Calculated properties

Q: What does DD-r²SCAN give for C at the O position next to a vacancy on the O sublattice in α-quartz SiO$_2$ (net spin moment: 1 μB for charge +3, 0 μB for charge +2, metastable defect configuration for charge +2) (remark: one charge is never the lowest (negative U); a lower electronic state was found; the pair isn't bound at some charges; an unsure charge correction)?
A: The E(+2/+3) - E$_{VBM}$ is 3.97 eV and the E$_{CBM}$ - E(+2/+3) is 6.61 eV.

Task: estimate the rev-vdW-DF2 result for the dissociation step *RhCl(CO)$_2$ → *RhCl(CO) + *CO on B/Rh(211) with 10.3 B atoms per nm² already on the surface (simulation cell of 1.07 nm² in the surface plane) (remark: this method missed its lab check on clean surfaces' barriers; it may split as it lands).
Answer: intrinsic activation energy of the surface step, from the adsorbed reactant 0.21 eV

Task: estimate the harmonic transition-state theory on rev-vdW-DF2 result for the reaction SiH2I2* → SiHI2* + H* on Ni-terminated δ-Ni2Si(100) (axes b < a < c) precovered with 2.9 CH2CHCH2 per nm² (1.05 nm² cell) (remark: this method missed its lab check on clean surfaces' barriers; the layer rearranges into a higher form than its reference, and a lower one may exist).
Answer: log10(k$_{rev}$/s⁻¹) at 300 °C, per site at unit coverages 9.2 and base-10 logarithm of the reaction probability per incident gas molecule at 300 °C, if not blocked by the layer 0.0

Q: What does PBEsol ΔSCF on r²SCAN+rVV10 geometries give for a surface O atom (bonded to Ga, and to Ti of the adsorbate; 0.1 Å below the adsorbate-free surface's top heavy atom) beside the adsorbed product of the step O-H* + TiCl4 → O-TiCl3* + HCl on GaAs(110), with one OH on each top Ga and one H on each top As (coverage 0.74 per nm²) (remark: its lab check passed, but had no case like this; the surface is metastable, as it has a lower form; the product may have lower forms)?
A: The binding energy E$_b$ of the oxygen 1s level with respect to the vacuum level of the surface without adsorbates (calibrated to one measured line) is 535.92 eV.

Q: What does ωB97M-V/SMD//B3LYP-D4 give for the aqueous cleavage of the Si-Si bond of SiHF2-SiH3 (a cluster model of silicon) by F⁻ with NH4⁺ (3 further explicit waters, etchant at 1 mol/L, its parts already together, associative path) (remark: this method missed its lab check; the change with temperature is unreliable)?
A: The largest free energy barrier at 80 °C measured from the reactants or any preceding on- or off-pathway minimum is 72.5 kJ mol⁻¹ and the log10 of the Eyring rate constant per bond (s⁻¹) at 80 °C and 1 M preassociated etchant is 2.1.

Task: estimate the r2SCAN result for Mg on Hf's site next to W on Hf's site in monoclinic HfO2 in P21/c (charge 0, atom: Mg with 7 O at 2.04 to 2.38 Å, part of the defect).
Answer: ground-state q$_{Bader}$(Mg) 1.71 e

Q: What does r²SCAN+rVV10 give for Mn4 cluster on Mo(110) (lowest-energy 2D structure, lying flat)?
A: The minimum Mn–Mn distance within the cluster is 2.79 Å, the shortest bond length to surface Mo is 2.56 Å, the net Bader charge of the cluster is 0.62 e, the net spin magnetisation of the cluster by Hirshfeld partitioning is 0.0 μ_B and the cluster–substrate binding energy excluding the relaxation of the detached cluster (positive = bound) is 11.02 eV.

Q: What does G0W0@ωB97X-D3(BJ)//ωB97X-D3(BJ) give for gaseous [ZnBr2]2 (name: zinc dibromide dimer) (remark: not checked against measurements)?
A: The ionization energy of occupied level 14, counted from the highest, degenerate levels grouped is 25.2 eV.